Computed values

GGA-PBEsol run on ZnTiO3 [Pnma], fixed CdTiO3 cell finished: strong optical absorption onset E_onset at 10 μm⁻¹ = 2.490 eV, optical reflectivity at a wavelength of 589 nm = 27.08 %, refractive index n (λ = 589 nm) = 3.170, k at 589 nm = 0.001, refractive index n (λ = 193 nm) = 1.816, k at 193 nm = 1.286
r²SCAN run on MgPb3S3Se [R3m], under biaxial strain of +3% in the (0001) plane finished: strong optical absorption onset E_onset at 10 μm⁻¹ = 2.313 eV, optical reflectivity at a wavelength of 589 nm = 38.56 %, refractive index n (λ = 589 nm) = 4.253, k at 589 nm = 0.308, refractive index n (λ = 193 nm) = 1.106, k at 193 nm = 1.593
BEEF-vdW run on YMoN3 [Ama2] finished: strong optical absorption onset E_onset at 10 μm⁻¹ = 1.951 eV, optical reflectivity at a wavelength of 589 nm = 32.58 %, refractive index n (λ = 589 nm) = 3.512, k at 589 nm = 0.692, refractive index n (λ = 193 nm) = 2.045, k at 193 nm = 1.888
HSE06 run on YAlPAs [Cm] finished: strong optical absorption onset E_onset at 10 μm⁻¹ = 2.055 eV, optical reflectivity at a wavelength of 589 nm = 37.58 %, refractive index n (λ = 589 nm) = 4.080, k at 589 nm = 0.581, refractive index n (λ = 193 nm) = 1.806, k at 193 nm = 2.319
GGA-PBEsol run on B20 RuGe, +1.5% [001] uniaxial strain finished: strong optical absorption onset E_onset at 10 μm⁻¹ = 0.311 eV, optical reflectivity at a wavelength of 589 nm = 53.08 %, refractive index n (λ = 589 nm) = 4.312, k at 589 nm = 2.922, refractive index n (λ = 193 nm) = 2.329, k at 193 nm = 2.922
evGW0@r2SCAN run on Ti4Co3IrP4 [P-43m], fixed Ti4Co3IrAs4 cell finished: strong optical absorption onset E_onset at 10 μm⁻¹ = 2.675 eV, optical reflectivity at a wavelength of 589 nm = 41.68 %, refractive index n (λ = 589 nm) = 4.643, k at 589 nm = 0.002, refractive index n (λ = 193 nm) = 2.063, k at 193 nm = 2.178
evGW0@r2SCAN run on LaAlSe2 [Cm], at 1.5 GPa finished: strong optical absorption onset E_onset at 10 μm⁻¹ = 2.535 eV, optical reflectivity at a wavelength of 589 nm = 32.13 %, refractive index n (λ = 589 nm) = 3.616, k at 589 nm = 0.071, refractive index n (λ = 193 nm) = 2.699, k at 193 nm = 2.079
HSE06 run on CsClF6 [R-3m] finished: strong optical absorption onset E_onset at 10 μm⁻¹ = 4.604 eV, optical reflectivity at a wavelength of 589 nm = 6.420 %, refractive index n (λ = 589 nm) = 1.679, k at 589 nm = 0.000
rVV10 run on C4Se6 [P21/c] finished: strong optical absorption onset E_onset at 10 μm⁻¹ = 1.508 eV, optical reflectivity at a wavelength of 589 nm = 31.77 %, refractive index n (λ = 589 nm) = 2.938, k at 589 nm = 1.311, refractive index n (λ = 193 nm) = 2.101, k at 193 nm = 1.147
mBJ run on Al2GeS [I-42d], at 4 GPa finished: strong optical absorption onset E_onset at 10 μm⁻¹ = 2.663 eV, optical reflectivity at a wavelength of 589 nm = 29.89 %, refractive index n (λ = 589 nm) = 3.412, k at 589 nm = 0.028, refractive index n (λ = 193 nm) = 1.448, k at 193 nm = 2.129
TM run on α-SrAl2O4, under biaxial strain of -1% in the (010) plane finished: strong optical absorption onset E_onset at 10 μm⁻¹ = 5.671 eV, optical reflectivity at a wavelength of 589 nm = 7.424 %, refractive index n (λ = 589 nm) = 1.749, k at 589 nm = 0.000, refractive index n (λ = 193 nm) = 2.150, k at 193 nm = 0.274 [expt.: unstrained SrAl2O4 (P21): refractive index = 1.663 (at 589 nm, greatest principal value)]
GGA-PBEsol run on YLuTa2N4O2 [Fmm2], fixed LaLuTa2N4O2 cell finished: strong optical absorption onset E_onset at 10 μm⁻¹ = 1.700 eV, optical reflectivity at a wavelength of 589 nm = 34.04 %, refractive index n (λ = 589 nm) = 3.621, k at 589 nm = 0.778, refractive index n (λ = 193 nm) = 2.052, k at 193 nm = 1.535
SCAN+rVV10 run on NaP3O8 [C2/m] finished: strong optical absorption onset E_onset at 10 μm⁻¹ = 7.215 eV, optical reflectivity at a wavelength of 589 nm = 6.197 %, refractive index n (λ = 589 nm) = 1.663, k at 589 nm = 0.000, refractive index n (λ = 193 nm) = 1.880, k at 193 nm = 0.049
DD-r2SCANH run on ZnN4H8Cl2 [C2/m] finished: strong optical absorption onset E_onset at 10 μm⁻¹ = 8.788 eV, optical reflectivity at a wavelength of 589 nm = 5.849 %, refractive index n (λ = 589 nm) = 1.638, k at 589 nm = 0.000, refractive index n (λ = 193 nm) = 1.781, k at 193 nm = 0.000
HSE06 run on cubic CaTiO3 finished: strong optical absorption onset E_onset at 10 μm⁻¹ = 4.185 eV, optical reflectivity at a wavelength of 589 nm = 15.30 %, refractive index n (λ = 589 nm) = 2.285, k at 589 nm = 0.000, refractive index n (λ = 193 nm) = 1.929, k at 193 nm = 1.356 [expt.: CaTiO3 (Pnma): refractive index = 2.35 (average over directions)]
CAM-B3LYP run on Lu2NbVO8 [C2], at 4.5 GPa finished: strong optical absorption onset E_onset at 10 μm⁻¹ = 7.556 eV, optical reflectivity at a wavelength of 589 nm = 11.70 %, refractive index n (λ = 589 nm) = 2.040, k at 589 nm = 0.000, refractive index n (λ = 193 nm) = 2.360, k at 193 nm = 0.000